Calculated properties

Hf₂BiAs (R3m, No. 160) was studied in r2SCAN meta-GGA, where its real part of the dielectric constant at a wavelength of 633 nm equals 7.3 and its dielectric loss factor ε″ at 633 nm wavelength equals 21.
Within r2SCAN meta-GGA, LaScNi₂Sn₂ (P3̄m1, No. 164) is found to have a real part of the dielectric constant at a wavelength of 633 nm of 4.8 and a dielectric loss factor ε″ at 633 nm wavelength of 12.
Within r2SCAN meta-GGA, ScZr2AgN (P4/mmm) is found to have a real part of the dielectric constant at a wavelength of 633 nm of 4.9 and a dielectric loss factor ε″ at 633 nm wavelength of 16.
La₃W₂N₆ (I4/mmm, No. 139) was studied in r2SCAN meta-GGA, where its real part of the dielectric constant at a wavelength of 633 nm equals 3.8 and its dielectric loss factor ε″ at 633 nm wavelength equals 2.7.
Within r2SCAN meta-GGA, BaTaS₃ (P6₃/mmc, No. 194) is found to have a real part of the dielectric constant at a wavelength of 633 nm of 8.2 and a dielectric loss factor ε″ at 633 nm wavelength of 1.1.
LaMg4Ga2 (P42/mnm) was studied in r2SCAN meta-GGA, where its real part of the dielectric constant at a wavelength of 633 nm equals -11 and its dielectric loss factor ε″ at 633 nm wavelength equals 23.
SmCu4Ag (F-43m) was studied in r2SCAN meta-GGA, where its real part of the dielectric constant at a wavelength of 633 nm equals -4.2 and its dielectric loss factor ε″ at 633 nm wavelength equals 21.
Within r2SCAN meta-GGA, Ca5AgIn4 (P4/mmm) is found to have a real part of the dielectric constant at a wavelength of 633 nm of -8.3 and a dielectric loss factor ε″ at 633 nm wavelength of 9.1.
Within r2SCAN meta-GGA, CrFeCoSi (F-43m) is found to have a real part of the dielectric constant at a wavelength of 633 nm of 21 and a dielectric loss factor ε″ at 633 nm wavelength of 21.
Within r2SCAN meta-GGA, V3Mn4Fe (P4/mmm) is found to have a real part of the dielectric constant at a wavelength of 633 nm of 6.2 and a dielectric loss factor ε″ at 633 nm wavelength of 17.
Dy₂InGe₂ (P4/mbm, No. 127) was studied in r2SCAN meta-GGA, where its real part of the dielectric constant at a wavelength of 633 nm equals -0.12 and its dielectric loss factor ε″ at 633 nm wavelength equals 28.
ScZrSi (P4/nmm, No. 129) was studied in r2SCAN meta-GGA, where its real part of the dielectric constant at a wavelength of 633 nm equals 6.5 and its dielectric loss factor ε″ at 633 nm wavelength equals 20.
Cu₃Rh₃S₈ (R3̄m, No. 166) was studied in r2SCAN meta-GGA, where its real part of the dielectric constant at a wavelength of 633 nm equals 7.9 and its dielectric loss factor ε″ at 633 nm wavelength equals 11.
MgPd₆Au₅ (Cmmm, No. 65) was studied in r2SCAN meta-GGA, where its real part of the dielectric constant at a wavelength of 633 nm equals -9.4 and its dielectric loss factor ε″ at 633 nm wavelength equals 18.
ordered Ta₀.₅Nb₀.₅Si₂ (C2/m, No. 12) was studied in r2SCAN meta-GGA, where its real part of the dielectric constant at a wavelength of 633 nm equals 11 and its dielectric loss factor ε″ at 633 nm wavelength equals 21.
LaSc₅Ru₆ (Immm, No. 71) was studied in r2SCAN meta-GGA, where its real part of the dielectric constant at a wavelength of 633 nm equals 1.9 and its dielectric loss factor ε″ at 633 nm wavelength equals 15.
CaY2Au4Al (R-3m) was studied in r2SCAN meta-GGA, where its real part of the dielectric constant at a wavelength of 633 nm equals -6.3 and its dielectric loss factor ε″ at 633 nm wavelength equals 17.
Ta3WIr4 (Pmmm) was studied in r2SCAN meta-GGA, where its real part of the dielectric constant at a wavelength of 633 nm equals 10 and its dielectric loss factor ε″ at 633 nm wavelength equals 16.
Within r2SCAN meta-GGA, Sc6IrAs2 (P-62m) is found to have a real part of the dielectric constant at a wavelength of 633 nm of -1.3 and a dielectric loss factor ε″ at 633 nm wavelength of 13.
Within r2SCAN meta-GGA, Zr3TiAu4 (P4mm) is found to have a real part of the dielectric constant at a wavelength of 633 nm of 4.2 and a dielectric loss factor ε″ at 633 nm wavelength of 26.
La5Mg2Ru3 (I213) was studied in r2SCAN meta-GGA, where its real part of the dielectric constant at a wavelength of 633 nm equals 3.5 and its dielectric loss factor ε″ at 633 nm wavelength equals 25.
Within r2SCAN meta-GGA, Mn₂RhCu (Pmm2, No. 25) is found to have a real part of the dielectric constant at a wavelength of 633 nm of 3.5 and a dielectric loss factor ε″ at 633 nm wavelength of 26.
Within r2SCAN meta-GGA, Y5Si2As2 (Cmce) is found to have a real part of the dielectric constant at a wavelength of 633 nm of 7.1 and a dielectric loss factor ε″ at 633 nm wavelength of 14.
Within r2SCAN meta-GGA, Ni₂AuSn₂Sb₂ (R3̄m, No. 166) is found to have a real part of the dielectric constant at a wavelength of 633 nm of -6.6 and a dielectric loss factor ε″ at 633 nm wavelength of 29.